Calculated properties

Formula & Case & Functional & Remark & Result \\
\hline
the reaction SiH2CH2CHCH2* → SiHCH2CHCH2* + H* on Co/Si-terminated CoSi2(110) & - & harmonic transition-state theory on r²SCAN+rVV10//rev-vdW-DF2 & the same calculation in rev-vdW-DF2 missed its lab check on barriers; the surface itself rearranges & log10 of the reverse reaction rate per site in s⁻¹ at unit coverages and 300 °C 11.5 \\
bond scission of adsorbed Al(CH$_3$)$_3$Br that gives Al(CH$_3$)$_3$* and Br* on tungsten (110) & - & harmonic transition-state theory on r²SCAN+rVV10//rev-vdW-DF2 & the same calculation in rev-vdW-DF2 missed its lab check on barriers; no saddle, as the path falls straight to the products; further bonds break past the saddle & log10 of the reverse reaction rate per site in s⁻¹ at unit coverages and 300 °C 11.7 \\
*WOCl → *WCl + *O on t-WSi$_2$(112) (tetragonal phase, Si-terminated) & - & harmonic transition-state theory on r²SCAN+rVV10//rev-vdW-DF2 & the same calculation in rev-vdW-DF2 missed its lab check on barriers; the surface itself rearranges; a much lower path may exist & log10 of the reverse reaction rate per site in s⁻¹ at unit coverages and 300 °C 0.3 \\
loss of one Cl atom from adsorbed SiHCl$_3$ to the surface, forming SiHCl$_2$* and Cl*, on Si-terminated TiSi$_2$ (C54) (111) & - & harmonic transition-state theory on r²SCAN+rVV10//rev-vdW-DF2 & the same calculation in rev-vdW-DF2 missed its lab check on barriers; a lower path, on which other bonds change too, may exist & log10 of the reverse reaction rate per site in s⁻¹ at unit coverages and 300 °C 2.2; log10 of the reaction probability per gas-surface collision at 300 °C -7.1 \\
dissociation of adsorbed SiH$_3$CH$_3$ into adsorbed CH$_3$ and SiH$_3$ on the Si-terminated (112) surface of tetragonal MoSi$_2$ & - & harmonic transition-state theory on RPBE//rev-vdW-DF2 & the surface itself rearranges & log10 of the reverse reaction rate per site in s⁻¹ at unit coverages and 300 °C -10.5; log10 of the reaction probability per gas-surface collision at 300 °C -17.8 \\
acac* + N$_2$H$_4$* → Hacac* + NH$_2$NH* on Cu(111) & Hacac: acetylacetone (enol), acac: acetylacetonate & harmonic transition-state theory on optB88-vdW//rev-vdW-DF2 & the same calculation in rev-vdW-DF2 missed its lab check on barriers & log10 of the reverse reaction rate per site in s⁻¹ at unit coverages and 300 °C 10.1 \\
H atom transfer from adsorbed CH$_2$OH to the Si-terminated NbSi$_2$(10$\bar{1}$2) surface, leaving HCHO* & - & harmonic transition-state theory on optB88-vdW//rev-vdW-DF2 & the same calculation in rev-vdW-DF2 missed its lab check on barriers; the surface itself rearranges & log10 of the reverse reaction rate per site in s⁻¹ at unit coverages and 300 °C 0.3 \\
reaction Ti(CH3)2Cp2* → Ti(CH2)(CH3)Cp2* + H* on Al-terminated Al3Ti(110) & - & harmonic transition-state theory on RPBE//rev-vdW-DF2 & it probably has a faster way to split & log10 of the reverse reaction rate per site in s⁻¹ at unit coverages and 300 °C 4.7; log10 of the reaction probability per gas-surface collision at 300 °C -18.8 \\
reaction CuCl* + Al* → AlCl* + Cu* on Al-terminated θ-CuAl2(001) & - & harmonic transition-state theory on r²SCAN+rVV10//rev-vdW-DF2 & the same calculation in rev-vdW-DF2 missed its lab check on barriers; the surface itself rearranges; the saddle is only one stage's, and another may be higher; DFT didn't follow the whole path & log10 of the reverse reaction rate per site in s⁻¹ at unit coverages and 300 °C 9.4 \\
splitting of surface-bound SiH$_2$SiH$_2$ into 2 surface-bound SiH$_2$ fragments on silicon-terminated TaSi$_2$(10$\bar{1}$2) & - & harmonic transition-state theory on r²SCAN+rVV10//rev-vdW-DF2 & the same calculation in rev-vdW-DF2 missed its lab check on barriers & log10 of the reverse reaction rate per site in s⁻¹ at unit coverages and 300 °C 8.9 \\
the reaction IrCl2* + H* → IrCl* + HCl* on Ir(111) & - & harmonic transition-state theory on rev-vdW-DF2 & this method missed its lab check on barriers & log10 of the reverse reaction rate per site in s⁻¹ at unit coverages and 300 °C 11.6 \\
surface reaction CH$_3$CH$_2$OH_ads → CH$_3$CHOH_ads + H_ads on Rh(111) with 9.9 × 10¹⁴ cm⁻² of preadsorbed CO & 1.01 nm² surface supercell & harmonic transition-state theory on optB88-vdW//rev-vdW-DF2 & the same calculation in rev-vdW-DF2 missed its lab check on clean surfaces' barriers; includes a transfer of charge that depends on the cell, and is probably overstated; the barrier may be too high, as the path starts above the reactants' lowest state; the barrier may be too low, as DFT didn't follow the whole path & log10 of the reverse reaction rate per site in s⁻¹ at unit coverages and 300 °C 6.8 \\
Mo(NH)(OH)Cl$_2$* dissociation to Mo(OH)Cl$_2$* + NH* on β-Mo$_2$N(001) (Mo/N termination) & - & harmonic transition-state theory on r²SCAN+rVV10//rev-vdW-DF2 & the same calculation in rev-vdW-DF2 missed its lab check on barriers & log10 of the reverse reaction rate per site in s⁻¹ at unit coverages and 300 °C 4.2 \\
Cl atom transfer from adsorbed CH$_3$Cl to the Si-terminated NiSi$_2$(111) surface, leaving CH$_3$* & - & harmonic transition-state theory on RPBE//rev-vdW-DF2 & - & log10 of the reverse reaction rate per site in s⁻¹ at unit coverages and 300 °C -13.4; log10 of the reaction probability per gas-surface collision at 300 °C -12.8 \\
dissociation of adsorbed CH$_3$C(CH$_3$)NC into adsorbed CH$_3$C(CH$_2$)NC and H on the Ni/Si-terminated NiSi(111) surface & - & harmonic transition-state theory on optB88-vdW//rev-vdW-DF2 & the same calculation in rev-vdW-DF2 missed its lab check on barriers; the surface itself rearranges & log10 of the reverse reaction rate per site in s⁻¹ at unit coverages and 300 °C -0.4 \\
the reaction Co(CO)3* → Co(CO)2* + CO* on Co(0001) & - & harmonic transition-state theory on optB88-vdW//rev-vdW-DF2 & the same calculation in rev-vdW-DF2 missed its lab check on barriers; the program warned about an electronic state & log10 of the reverse reaction rate per site in s⁻¹ at unit coverages and 300 °C 9.6 \\
B–I bond cleavage in adsorbed BI on Mo(110), leaving B* and I* & - & harmonic transition-state theory on rev-vdW-DF2 & this method missed its lab check on barriers; no saddle was found on the path & log10 of the reverse reaction rate per site in s⁻¹ at unit coverages and 300 °C 4.8 \\
the reaction COH* → CO* + H* on Al-terminated Al3Ta(110) & - & harmonic transition-state theory on optB88-vdW//rev-vdW-DF2 & the same calculation in rev-vdW-DF2 missed its lab check on barriers; a lower minimum than the products' lies just after the saddle & log10 of the reverse reaction rate per site in s⁻¹ at unit coverages and 300 °C 1.0 \\
surface reaction AlH(N(CH$_3$)$_3$)(ads) → AlH(ads) + N(CH$_3$)$_3$(ads) on Pt(111) & - & harmonic transition-state theory on rev-vdW-DF2 & this method missed its lab check on barriers & log10 of the reverse reaction rate per site in s⁻¹ at unit coverages and 300 °C 6.2 \\
reaction O2* → 2 O* on Ru(0001) precovered with 1.3 chd per nm² & 1.59 nm² cell, chd: 1,3-cyclohexadiene & harmonic transition-state theory on optB88-vdW//rev-vdW-DF2 & the same calculation in rev-vdW-DF2 missed its lab check on clean surfaces' barriers; the search may have missed a lower arrangement of the layer; the saddle is mainly another motion than the bond's breaking & log10 of the reverse reaction rate per site in s⁻¹ at unit coverages and 300 °C -19.1 \\
elementary step Al(CH$_3$)$_3$* + IrF$_6$* → Al(CH$_3$)$_3$F* + IrF$_5$* on Al/Ir-terminated IrAl(110) & - & harmonic transition-state theory on RPBE//rev-vdW-DF2 & the barrier may be far too high, as the path may not begin at the reactant's lowest pose; only an estimate, as no saddle converged & log10 of the reverse reaction rate per site in s⁻¹ at unit coverages and 300 °C -18.1 \\
the reaction SiH2I2* → SiHI2* + H* on Si-terminated IrSi(011) (axes b < a < c) & - & harmonic transition-state theory on RPBE//rev-vdW-DF2 & it probably has a faster way to split & log10 of the reverse reaction rate per site in s⁻¹ at unit coverages and 300 °C -0.9; log10 of the reaction probability per gas-surface collision at 300 °C -6.8 \\
reaction Ti(C2H4)CpCl2* → TiCpCl2* + C2H4* on Al-terminated γ-TiAl(110) & - & harmonic transition-state theory on RPBE//rev-vdW-DF2 & may include the slab's own magnetism & log10 of the reverse reaction rate per site in s⁻¹ at unit coverages and 300 °C 7.4 \\
the reaction Si3H8* → SiH3SiH2* + SiH3* on Si-terminated Mo3Si(110) & - & harmonic transition-state theory on rev-vdW-DF2 & this method missed its lab check on barriers; an adsorbate has partly split; an earlier saddle may be higher; it probably has a faster way to split & log10 of the reverse reaction rate per site in s⁻¹ at unit coverages and 300 °C -0.2 \\